| crystal | symmetry | system | theory | remark | defect formation enthalpy ΔH_f [eV] |
|---|---|---|---|---|---|
| Sn2ZnMgO6 | R3 | neutral tin-site vacancy (V_{Sn}) (site 2 of 2), 40-atom cell, from the pure elements | PET-OMat-S (machine-learned potential) | - | 9.6 |
| Si2CGe | Cm | neutral silicon-on-carbon antisite (Si_{C}) (site 3 of 3), 24-atom cell, from the pure elements | GGA-PBEsol | - | 0.4 |
| SnMo2NbS8 | P-6m2 | neutral sulfur-on-molybdenum antisite (S_{Mo}), 36-atom cell, from the pure elements | GGA-PBE | doubtful: it includes the strain energy of another functional's geometry | 5.9 |
| Ni5CoFeMn | P4/mmm | neutral cobalt-site vacancy (V_{Co}), 32-atom cell, from the pure elements | MACE-MPA-0 (machine-learned potential) | - | 1.6 |